Calculated properties

r2SCAN run on V2Mo, (110) film, about 11 Å thick, with Nb for the outermost V finished: WF = 4.7 eV
N12 run on Au6Cu5In, (001) film, about 13 Å thick ({110} on the underlying cubic axes), with Ag for the outermost Au finished: WF = 4.3 eV
r2SCAN run on (100)-oriented BaMnIrAs₂ surface in I4̄m2, 5.9 Å film (remark: not the ground state) finished: WF = 3.0 eV
PBEsol run on DyAgSb2 in P4/nmm, (101) surface, 7.9 Å film finished: WF = 4.7 eV
HISS run on Ba2AuCu in Amm2, (010) surface, 9.1 Å film finished: WF = 2.7 eV
GAM run on BaLaPd₂Ga₂, thin (112̄0)-oriented layer, about 9 Å thick, with Pb for the outermost Ga finished: WF = 3.4 eV
PBEsol+D3 run on (110)-oriented Ga-III surface in I4/mmm, 10.0 Å film finished: WF = 4.3 eV; vs observed: Ga (Cmce): work function = 4 eV
PBEsol run on Ca2Pd3Sb2 in C2/m, (100) surface, 14.9 Å film finished: WF = 3.7 eV
PBEsol run on (0001)-oriented La₂Pd₆P surface in R3̄m, 5.7 Å film finished: WF = 4.4 eV
LDA run on CaZnGa3 in I-4m2, (100) surface, 4.2 Å film finished: WF = 4.0 eV
PBEsol run on TiV2WN2 in Imm2, (100) surface, 3.9 Å film finished: WF = 3.5 eV
SOGGA run on BaCoSi₂, thin (100)-oriented layer, about 10 Å thick (on the ordered crystal's own axes), with Sr for the outermost Ba finished: WF = 3.5 eV